compound  case  theory  remark  result
the aqueous cleavage of the Si-O bond of Si(OH)2F-OSiH3 (a cluster model of SiO2) by HF with HCl  3 further explicit waters, etchant at 1 mol/L, its parts already together, associative path  PBE0-D3(BJ)/SMD//B3LYP-D4  this method missed its lab check  Gibbs energy of the reactant complex relative to the separated reactants (25 °C) 11.1 kJ/mol; Gibbs energy of the first transition state relative to the separated reactants (Si-F forms and H transfer, 25 °C) 48.9 kJ/mol; Gibbs energy of the first intermediate relative to the separated reactants (adduct, 25 °C) 27.4 kJ/mol; Gibbs energy of the second transition state relative to the separated reactants (H transfer, 25 °C) 34.5 kJ/mol; Gibbs energy of the second intermediate relative to the separated reactants (adduct, 25 °C) 37.1 kJ/mol; Gibbs energy of the product complex relative to the separated reactants (25 °C) 4.8 kJ/mol
attack of OH⁻ in water that breaks the Si-Si bond of Si(OSiH3)(SiH3)2-SiH3 (a model cluster for native-oxide-covered silicon)  3 further explicit waters, etchant at 1 mol/L, associative path  ωB97M-V/C-PCM//B3LYP-D4  this method missed its lab check  Gibbs energy of the reactant complex relative to the separated reactants (25 °C) 41.3 kJ/mol; Gibbs energy of the first intermediate relative to the separated reactants (adduct, 25 °C) 7.9 kJ/mol; Gibbs energy of the second transition state relative to the separated reactants (Si-Si breaks, 25 °C) 28.8 kJ/mol; Gibbs energy of the second intermediate relative to the separated reactants (with the bond broken and a new group on the center, 25 °C) 2.7 kJ/mol; Gibbs energy of the product complex relative to the separated reactants (25 °C) -104.3 kJ/mol
aqueous cleavage of the Sn-O bond of Sn(CH3)(OH)2-OSn(OH)2CH3 (a cluster model of a tin-oxo resist) by H2PO4⁻  3 further explicit waters, etchant at 1 mol/L, a path on which the metal first binds the new group  PBE0-D3(BJ)/SMD//B3LYP-D4  this method missed its lab check; includes the metal's uptake of water; the metal may hold too few waters; forms with a further bridge, which can be much lower, were left out  Gibbs energy of the reactant complex relative to the separated reactants (25 °C) -17.5 kJ/mol; Gibbs energy of the first intermediate relative to the separated reactants (with the bond whole and a new group other than water on the metal, 25 °C) -40.4 kJ/mol; Gibbs energy of the second intermediate relative to the separated reactants (with the bond whole and a new group other than water on the metal, 25 °C) -26.0 kJ/mol; Gibbs energy of the third transition state relative to the separated reactants (Sn-O breaks, 25 °C) -8.6 kJ/mol; Gibbs energy of the product complex relative to the separated reactants (25 °C) -16.7 kJ/mol
HF2⁻ attack on a Si(OH)F2-OSiH3 cluster representing SiO2 with Si–O bond rupture in aqueous medium  1 further explicit water, etchant at 1 mol/L, associative path  DLPNO-CCSD(T)/CBS//B3LYP-D4 plus ωB97M-V/SMD solvation  this method missed its lab check; with so few waters the separated reactants lie too high, so the etchant seems too reactive  Gibbs energy of the reactant complex relative to the separated reactants (25 °C) 10.3 kJ/mol; Gibbs energy of the first transition state relative to the separated reactants (Si-F forms and H transfer, 25 °C) 22.5 kJ/mol; Gibbs energy of the intermediate relative to the separated reactants (adduct, 25 °C) -9.2 kJ/mol; Gibbs energy of the second transition state relative to the separated reactants (Si-O breaks and H transfer, 25 °C) 32.4 kJ/mol; Gibbs energy of the product complex relative to the separated reactants (25 °C) -26.7 kJ/mol
breaking of the Si–N bond by aqueous HF in a Si(OSiH3)2(NH2)-NHSiH3 cluster representing silicon oxynitride  3 further explicit waters, etchant at 1 mol/L, associative path  ωB97M-V/SMD//B3LYP-D4  this method missed its lab check  Gibbs energy of the reactant complex relative to the separated reactants (25 °C) 16.6 kJ/mol; Gibbs energy of the first transition state relative to the separated reactants (Si-F forms, 25 °C) 23.7 kJ/mol; Gibbs energy of the first intermediate relative to the separated reactants (adduct, 25 °C) -30.6 kJ/mol; Gibbs energy of the second transition state relative to the separated reactants (Si-O forms, 25 °C) 11.9 kJ/mol; Gibbs energy of the second intermediate relative to the separated reactants (adduct, 25 °C) 4.5 kJ/mol; Gibbs energy of the third transition state relative to the separated reactants (2 H transfers, 25 °C) 26.0 kJ/mol
the aqueous cleavage of the Si-O bond of Si(OH)3-OAl(OH)3⁻ (a cluster model of a silicate of Al) by HF  3 further explicit waters, etchant at 1 mol/L, associative path  LC-ωPBE-D3(BJ)/SMD//B3LYP-D4  this method missed its lab check; includes the metal's uptake of water; the metal may hold too few waters; forms with a further bridge, which can be much lower, were left out  Gibbs energy of the reactant complex relative to the separated reactants (25 °C) -1.0 kJ/mol; Gibbs energy of the first transition state relative to the separated reactants (Si-F forms, 25 °C) 47.2 kJ/mol; Gibbs energy of the first intermediate relative to the separated reactants (adduct, 25 °C) 41.9 kJ/mol; Gibbs energy of the second transition state relative to the separated reactants (2 H transfers, 25 °C) 58.9 kJ/mol; Gibbs energy of the second intermediate relative to the separated reactants (adduct, 25 °C) 22.0 kJ/mol; Gibbs energy of the third transition state relative to the separated reactants (Si-O breaks, 25 °C) 30.1 kJ/mol
the aqueous cleavage of the Si-O bond of Si(OSiH3)2(OH)-OSiH3 (a cluster model of SiO2) by two HF  3 further explicit waters, etchant at 1 mol/L, its parts already together, associative path  ωB97M-V/SMD//B3LYP-D4  this method missed its lab check  Gibbs energy of the reactant complex relative to the separated reactants (25 °C) 32.0 kJ/mol; Gibbs energy of the first transition state relative to the separated reactants (Si-F forms, 25 °C) 63.4 kJ/mol; Gibbs energy of the first intermediate relative to the separated reactants (adduct, 25 °C) 53.0 kJ/mol; Gibbs energy of the second intermediate relative to the separated reactants (adduct, 25 °C) 46.4 kJ/mol; Gibbs energy of the product complex relative to the separated reactants (25 °C) 23.2 kJ/mol
aqueous-phase hydrolysis of the Si-O linkage by water in the Si(OSiH3)F2-OSiH3 cluster representing SiO2  3 further explicit waters, in pure water, associative path  DLPNO-CCSD(T)/CBS//B3LYP-D4 plus ωB97M-V/SMD solvation  this method missed its lab check  Gibbs energy of the reactant complex relative to the separated reactants (25 °C) 27.6 kJ/mol; Gibbs energy of the first transition state relative to the separated reactants (Si-O forms, 25 °C) 48.4 kJ/mol; Gibbs energy of the first intermediate relative to the separated reactants (adduct, 25 °C) 34.6 kJ/mol; Gibbs energy of the second intermediate relative to the separated reactants (adduct, 25 °C) 48.2 kJ/mol; Gibbs energy of the third transition state relative to the separated reactants (H transfer, 25 °C) 56.7 kJ/mol; Gibbs energy of the third intermediate relative to the separated reactants (adduct, 25 °C) 52.5 kJ/mol
the aqueous cleavage of the Si-N bond of Si(NH2)3-N(CH3)2 (a cluster model of SiCN) by H3PO4  3 further explicit waters, etchant at 1 mol/L, associative path  PBE0-D3(BJ)/SMD//B3LYP-D4  this method missed its lab check  Gibbs energy of the reactant complex relative to the separated reactants (25 °C) -46.5 kJ/mol; Gibbs energy of the first transition state relative to the separated reactants (Si-O forms and H transfer, 25 °C) -7.8 kJ/mol; Gibbs energy of the intermediate relative to the separated reactants (adduct, 25 °C) -97.5 kJ/mol; Gibbs energy of the second transition state relative to the separated reactants (Si-N breaks, 25 °C) -50.7 kJ/mol; Gibbs energy of the product complex relative to the separated reactants (25 °C) -114.4 kJ/mol
aqueous cleavage of the Ge-O bond of Ge(OH)3-OSiH3 (a cluster model of SiGe's oxide) by two HF  3 further explicit waters, etchant at 1 mol/L, its parts already together, associative path  LC-ωPBE-D3(BJ)/SMD//B3LYP-D4  this method missed its lab check  Gibbs energy of the reactant complex relative to the separated reactants (25 °C) 31.7 kJ/mol; Gibbs energy of the first transition state relative to the separated reactants (Ge-F forms and H transfer, 25 °C) 44.1 kJ/mol; Gibbs energy of the first intermediate relative to the separated reactants (adduct, 25 °C) 25.3 kJ/mol; Gibbs energy of the second transition state relative to the separated reactants (2 H transfers, 25 °C) 27.7 kJ/mol; Gibbs energy of the second intermediate relative to the separated reactants (adduct, 25 °C) 9.6 kJ/mol; Gibbs energy of the third transition state relative to the separated reactants (Ge-F forms and H transfer, 25 °C) 51.9 kJ/mol
F⁻ attack on a Si(OH)2F-OSiH3 cluster representing SiO2 with Si–O bond rupture in aqueous medium  3 further explicit waters, etchant at 1 mol/L, associative path  LC-ωPBE-D3(BJ)/SMD//B3LYP-D4  this method missed its lab check  Gibbs energy of the reactant complex relative to the separated reactants (25 °C) 14.9 kJ/mol; Gibbs energy of the first transition state relative to the separated reactants (Si-F forms, 25 °C) 31.6 kJ/mol; Gibbs energy of the intermediate relative to the separated reactants (adduct, 25 °C) 6.7 kJ/mol; Gibbs energy of the second transition state relative to the separated reactants (Si-O breaks, 25 °C) 72.5 kJ/mol; Gibbs energy of the product complex relative to the separated reactants (25 °C) 17.9 kJ/mol
acidic Ge–N hydrolysis of Ge(OH)3-NH2 (oxidized Ge nitride surface cluster) with H3O⁺(aq)  3 further explicit waters, etchant at 1 mol/L, associative path  PBE0-D3(BJ)/SMD//B3LYP-D4  this method missed its lab check  Gibbs energy of the reactant complex relative to the separated reactants (25 °C) -15.8 kJ/mol; Gibbs energy of the first transition state relative to the separated reactants (Ge-O forms, 25 °C) -0.4 kJ/mol; Gibbs energy of the first intermediate relative to the separated reactants (adduct, 25 °C) -22.6 kJ/mol; Gibbs energy of the second intermediate relative to the separated reactants (adduct, 25 °C) -7.2 kJ/mol; Gibbs energy of the third transition state relative to the separated reactants (Ge-N breaks, 25 °C) 18.8 kJ/mol; Gibbs energy of the product complex relative to the separated reactants (25 °C) -50.4 kJ/mol
wet-etch step in which HF in water breaks the Ge-Si bond of the SiGe cluster model Ge(SiH3)(OH)2-SiH3  3 further explicit waters, etchant at 1 mol/L, associative path  r2SCAN-D4/SMD//B3LYP-D4  this method missed its lab check  Gibbs energy of the reactant complex relative to the separated reactants (25 °C) 9.9 kJ/mol; Gibbs energy of the first intermediate relative to the separated reactants (adduct, 25 °C) 46.0 kJ/mol; Gibbs energy of the second transition state relative to the separated reactants (Ge-Si breaks, 25 °C) 142.8 kJ/mol; Gibbs energy of the second intermediate relative to the separated reactants (with the bond broken and a new group on the center, 25 °C) 132.8 kJ/mol; Gibbs energy of the product complex relative to the separated reactants (25 °C) -18.4 kJ/mol
wet-etch step in which HF in water breaks the Si-H bond of Si(OH)F2-H  3 further explicit waters, etchant at 1 mol/L, associative path  PBE0-D3(BJ)/SMD//B3LYP-D4  this method missed its lab check  Gibbs energy of the reactant complex relative to the separated reactants (25 °C) 15.2 kJ/mol; Gibbs energy of the first transition state relative to the separated reactants (Si-F forms and H transfer, 25 °C) 31.5 kJ/mol; Gibbs energy of the intermediate relative to the separated reactants (adduct, 25 °C) 14.7 kJ/mol; Gibbs energy of the second transition state relative to the separated reactants (Si-H breaks and 2 H transfers, 25 °C) 57.2 kJ/mol; Gibbs energy of the product complex relative to the separated reactants (25 °C) -57.5 kJ/mol
silicon nitride wet-etch step in which two HF molecules cleave the Si-N bond of the model cluster Si(OH)3-NHSiH3 in water  3 further explicit waters, etchant at 1 mol/L, its parts already together, associative path  LC-ωPBE-D3(BJ)/SMD//B3LYP-D4  this method missed its lab check  Gibbs energy of the reactant complex relative to the separated reactants (25 °C) 19.7 kJ/mol; Gibbs energy of the first transition state relative to the separated reactants (Si-F forms and H transfer, 25 °C) 38.4 kJ/mol; Gibbs energy of the intermediate relative to the separated reactants (adduct, 25 °C) -5.5 kJ/mol; Gibbs energy of the second transition state relative to the separated reactants (Si-N breaks, 25 °C) 7.1 kJ/mol; Gibbs energy of the product complex relative to the separated reactants (25 °C) -50.7 kJ/mol
scission of the Si-N bond of Si(NH2)2F-NHSiH3 (a Si3N4 model cluster) by HF2⁻ in aqueous solution  3 further explicit waters, etchant at 1 mol/L, associative path  LC-ωPBE-D3(BJ)/SMD//B3LYP-D4  this method missed its lab check  Gibbs energy of the reactant complex relative to the separated reactants (25 °C) 26.2 kJ/mol; Gibbs energy of the first transition state relative to the separated reactants (Si-F forms, 25 °C) 40.9 kJ/mol; Gibbs energy of the first intermediate relative to the separated reactants (adduct, 25 °C) -32.2 kJ/mol; Gibbs energy of the second transition state relative to the separated reactants (Si-F forms, 25 °C) 20.3 kJ/mol; Gibbs energy of the second intermediate relative to the separated reactants (adduct, 25 °C) -7.5 kJ/mol; Gibbs energy of the third transition state relative to the separated reactants (H transfer, 25 °C) 7.4 kJ/mol